{"compound": "Bi2Fe4O9", "space_group": "Pbam", "method": "Boltzmann equation in r2SCAN+U", "remark": "without scattering by spins", "ratio of κph along the most conductive direction to that along the least conductive (300 K, Boltzmann equation, r²SCAN+U)": 1.22, "lowest directional κL at room temperature (r2SCAN+U, phonon BTE) [W m-1 K-1]": 3.21, "Tr(κph)/3 at room temperature from the phonon Boltzmann equation at the r2SCAN+U level [W m-1 K-1]": 3.57, "κl,avg at room temperature and grain size d = 50 nm from r²SCAN+U [W m-1 K-1]": 2.0}
{"compound": "Ti2MoGe2", "space_group": "P4/mbm", "method": "DFT-PBEsol", "bulk modulus B [GPa]": 172}
{"compound": "Mg2GeSiN4", "space_group": "Pmn21", "method": "DFT-r2SCAN", "CB to CB+1 separation ΔE at the CBM k-point [eV]": 1.79, "minimum splitting between the top two valence bands near the VBM [eV]": 0.15, "smallest principal effective mass of holes [mₑ]": 0.62, "splitting between the spin-up and spin-down valence band maxima [eV]": 0.00, "separation ΔE between the top valence band and the next lower band at the hole band edge [eV]": 0.23}
{"compound": "Pr3Mo2N6 (001)", "space_group": "I4/mmm", "method": "DFT-r2SCAN", "surface energy σ [J m⁻²]": 1.28}
{"compound": "SrLaGa3O7", "space_group": "Cmm2", "method": "DFT-r2SCAN", "density [g/cc]": 5.26, "ΔE vs. competing phases [meV per atom]": -13, "E_coh [eV/atom]": 5.53, "measured": "SrLaGa3O7 (P-421m): density = 5.25 g/cm³ (single crystal, 298 K, approximate, pink Er-doped crystal, specific gravity)"}
{"compound": "Ag2CdSnTe4", "space_group": "I-42m", "system": "(001) surface", "method": "r2SCAN+rVV10", "remark": "may be polar", "surface energy σ [J m⁻²]": 0.77}
{"compound": "Rh4Zn3Sb", "space_group": "Im-3m", "method": "DFT-r2SCAN", "magnetization M [μB per atom]": 0.00}
{"compound": "Mg2B2O5", "space_group": "P-1", "method": "DFT-HSE06", "κph at room temperature along the most thermally conductive direction, from the BTE at the HSE06 level [W m-1 K-1]": 11.17}
{"compound": "LiLa3Al2", "space_group": "P-3m1", "method": "DFT-r2SCAN", "volume per atom [A^3/atom]": 28.2}
{"compound": "Y2NiZnSi2", "space_group": "P-6m2", "system": "spin-orbit: if heavy", "method": "DFT-r2SCAN", "electrical resistivity due to phonon scattering at room temperature in the direction of highest conductivity (r²SCAN plus any spin-orbit coupling correction) [μΩ cm]": 57.31, "ρ_max/ρ_min over directions (r2SCAN, SOC-corrected where applicable)": 2.40, "phonon-limited resistivity at 77 K from the Ziman formula (r2SCAN, including any spin-orbit correction) [μΩ cm]": 11.00, "phonon-limited TCR at room temperature (r2SCAN, including any SOC correction) [% per K]": 0.367, "r2SCAN Drude scattering time τ of electrons at room temperature, including any SOC correction [fs]": 7.6, "plasma energy ħω_p calculated with r2SCAN, including any SOC shift [eV]": 3.01}
{"compound": "CaCoN", "space_group": "P42/mmc", "method": "Boltzmann equation in r2SCAN", "remark": "without scattering by spins", "max/min LTC anisotropy at room temperature (DFT-r2SCAN + BTE)": 3.91, "smallest principal value of the lattice thermal conductivity tensor at room temperature from the Boltzmann transport equation with r²SCAN [W m-1 K-1]": 7.47, "avg. lattice thermal conductivity (LTC) at room temperature with the r2SCAN meta-GGA [W m-1 K-1]": 21.95}
{"compound": "AgZn2InTe4", "space_group": "I-42m", "method": "AMSET without the carriers' screening of phonons (r2SCAN's bands fitted to HSE06's, with spin-orbit coupling)", "Seebeck coefficient calculated with AMSET at 600 K and an electron concentration of 10¹⁹ cm⁻³ [μV K⁻¹]": -131, "intrinsic electron–polar-phonon scattering rate at 600 K [per ps]": 40.5, "POP share of the total electron scattering rate at 600 K (pure crystal) [%]": 94}